DFT results

At the DFT-r2SCAN level, TaNb3Mo (space group P-1, triclinic) shows a volume-specific absorption cross-section σ_abs/V of a small sphere in H₂O (400–700 nm) of 12 μm²/μm³ and a volume-specific absorption cross-section σ_abs/V of a small sphere in H₂O (700–1350 nm) of 4.5 μm²/μm³. According to DFT-r2SCAN, Hf6RuTe2 (space group P-62m, hexagonal) has a volume-specific absorption cross-section σ_abs/V of a small sphere in H₂O (400–700 nm) of 13 μm²/μm³ and a volume-specific absorption cross-section σ_abs/V of a small sphere in H₂O (700–1350 nm) of 4.0 μm²/μm³. At the DFT-r2SCAN level, Tc2H (space group P-3m1) shows a volume-specific absorption cross-section σ_abs/V of a small sphere in H₂O (400–700 nm) of 5.9 μm²/μm³ and a volume-specific absorption cross-section σ_abs/V of a small sphere in H₂O (700–1350 nm) of 4.0 μm²/μm³. According to DFT-r2SCAN, PdPt12Sn3 (space group P4/mmm, tetragonal) has a volume-specific absorption cross-section σ_abs/V of a small sphere in H₂O (400–700 nm) of 12 μm²/μm³ and a volume-specific absorption cross-section σ_abs/V of a small sphere in H₂O (700–1350 nm) of 3.5 μm²/μm³. At the r2SCAN+rVV10 level, CsHgBr3 (space group Pm-3m, cubic) shows a volume-specific absorption cross-section σ_abs/V of a small sphere in H₂O (400–700 nm) of 6.1 μm²/μm³ and a volume-specific absorption cross-section σ_abs/V of a small sphere in H₂O (700–1350 nm) of 3.0 μm²/μm³. According to DFT-r2SCAN, PuMnGe (space group P63/mmc) has a volume-specific absorption cross-section σ_abs/V of a small sphere in H₂O (400–700 nm) of 13 μm²/μm³ and a volume-specific absorption cross-section σ_abs/V of a small sphere in H₂O (700–1350 nm) of 3.9 μm²/μm³. According to DFT-r2SCAN, In4Sn3 (space group R-3m) has a volume-specific absorption cross-section σ_abs/V of a small sphere in H₂O (400–700 nm) of 5.1 μm²/μm³ and a volume-specific absorption cross-section σ_abs/V of a small sphere in H₂O (700–1350 nm) of 1.5 μm²/μm³. According to DFT-r2SCAN, hexagonal barium vanadium sulfide has a volume-specific absorption cross-section σ_abs/V of a small sphere in H₂O (400–700 nm) of 8.6 μm²/μm³ and a volume-specific absorption cross-section σ_abs/V of a small sphere in H₂O (700–1350 nm) of 9.1 μm²/μm³. According to DFT-r2SCAN, L12 UIr3 has a volume-specific absorption cross-section σ_abs/V of a small sphere in H₂O (400–700 nm) of 9.2 μm²/μm³ and a volume-specific absorption cross-section σ_abs/V of a small sphere in H₂O (700–1350 nm) of 3.8 μm²/μm³. According to DFT-r2SCAN, Ni5Zn2Ga (space group I4/mmm, tetragonal) has a volume-specific absorption cross-section σ_abs/V of a small sphere in H₂O (400–700 nm) of 23 μm²/μm³ and a volume-specific absorption cross-section σ_abs/V of a small sphere in H₂O (700–1350 nm) of 3.8 μm²/μm³. According to DFT-r2SCAN, CaCu4Al8 (space group I4/mmm, tetragonal) has a volume-specific absorption cross-section σ_abs/V of a small sphere in H₂O (400–700 nm) of 7.8 μm²/μm³ and a volume-specific absorption cross-section σ_abs/V of a small sphere in H₂O (700–1350 nm) of 3.3 μm²/μm³. At the DFT-r2SCAN level, ordered Sc5Ge1.5Si1.5 (space group P-62m, hexagonal) shows a volume-specific absorption cross-section σ_abs/V of a small sphere in H₂O (400–700 nm) of 15 μm²/μm³ and a volume-specific absorption cross-section σ_abs/V of a small sphere in H₂O (700–1350 nm) of 4.4 μm²/μm³.